| crystal | case | method | remark | result |
|---|---|---|---|---|
| SiO2 (amorphous, OH surface density 4.1/nm²) | etch step (*O)2SiF2 + CHF3(g) → (*O)SiF3 + *OCHF2 (CHF3 breaking the Si-O back bond; once the site has reacted with 1 HF), 1.45 nm² slab cell, reaction at the Si with starting bonds of 1.57 and 1.58 Å to F and 1.60 and 1.61 Å to O, of which the 1.61 Å one is cleaved | r2SCAN+rVV10 | one patch of a glass that a learned potential made; one site of one small amorphous model; the saddle may be that of another motion; the surface is metastable, as it has a lower form | zero-point correction to the activation barrier (from the adsorbed state) -0.05 eV; zero-point correction to the transition-state energy (relative to the separated reactants) -0.04 eV |
| H-covered Si(001)-2×1, strained by −1.5% in its plane | reaction H* + H* → H2(g) (recombinative desorption) at neighbouring atoms of two dimers in one row (Si-H and Si-H), 2.29 nm² cell | r2SCAN+rVV10 | - | zero-point correction to the activation barrier -0.10 eV; zero-point correction to the reaction energy (to the separated products) -0.16 eV |